r²SCAN+rVV10 with HSE06 band edges predicts that a β-W(110)/Sc₂O₃(110) Schottky contact (remark: this method failed a lab check: a barrier's change between two metals on one substrate) has a barrier height ΦBn of 1.54 eV and a barrier height ΦBp of 4.14 eV.

r²SCAN+rVV10 with HSE06 band edges predicts that P63/mmc Zn(0001) on Fd-3m Ge(111) (remark: this method failed a lab check: a barrier's change between two metals on one substrate) has a barrier height ΦBn of 0.650 eV and a barrier height ΦBp of 0.0214 eV.

r²SCAN with HSE06 band edges gives CoSi₂ on top of CdS(0001̄) (remark: this method failed a lab check: a barrier's change between two contacts on one III–V crystal; this method failed a lab check: a barrier's change between two nitrides or other such compounds on Si or Ge) a barrier height ΦBn of 0.543 eV and a barrier height ΦBp of 1.62 eV.

r²SCAN+rVV10 with HSE06 band edges predicts that a MoB(001)/PbF₄(001) Schottky contact (remark: this method failed a lab check: a barrier's change between two metals on one substrate) has a barrier height ΦBn of 0.0603 eV and a barrier height ΦBp of 3.70 eV.

r²SCAN with HSE06 band edges gives Sr on BeTe(001) (remark: this method failed a lab check: a barrier's change between two contacts on one III–V crystal; this method failed a lab check: a barrier's change between two nitrides or other such compounds on Si or Ge) a barrier height ΦBn of 0.951 eV and a barrier height ΦBp of 1.46 eV.

r²SCAN+rVV10 with HSE06 band edges predicts that Pm-3m CoAl(100) on Fm-3m MgO(100) (remark: this method failed a lab check: a barrier's change between two metals on one substrate) has a barrier height ΦBn of 2.29 eV and a barrier height ΦBp of 4.40 eV.

r²SCAN+rVV10 with HSE06 band edges predicts that a Mo(110)/MgF₂(100) Schottky contact, fit 2 (remark: this method failed a lab check: a barrier's change between two metals on one substrate) has a barrier height ΦBn of 2.71 eV and a barrier height ΦBp of 6.92 eV.

r²SCAN with HSE06 band edges predicts that Ti₅Ge₃ on top of GaP(001) (remark: this method failed a lab check: a barrier's change between two contacts on one III–V crystal; this method failed a lab check: a barrier's change between two nitrides or other such compounds on Si or Ge) has a barrier height ΦBn of 1.18 eV and a barrier height ΦBp of 1.05 eV.

r²SCAN+rVV10 with HSE06 band edges predicts that an Al(111)/Rb₂S(111) Schottky contact (remark: this method failed a lab check: a barrier's change between two metals on one substrate) has a barrier height ΦBn of -0.0534 eV and a barrier height ΦBp of 3.01 eV.

r²SCAN+rVV10 with HSE06 band edges gives Pm-3m NbRh3(100) on F-43m GaSb(100) (remark: this method failed a lab check: a barrier's change between two metals on one substrate) a barrier height ΦBn of 0.542 eV and a barrier height ΦBp of 0.0726 eV.

r²SCAN+rVV10 with HSE06 band edges predicts that Cr(110) on Al2O3(100) (β-gallia structure) has a barrier height ΦBn of 2.36 eV.

r²SCAN+rVV10 with HSE06 band edges gives a Ti₃AlN(111)/hexagonal BN(0001) Schottky contact (remark: this method failed a lab check: a barrier's change between two metals on one substrate) a barrier height ΦBn of 2.16 eV and a barrier height ΦBp of 3.35 eV.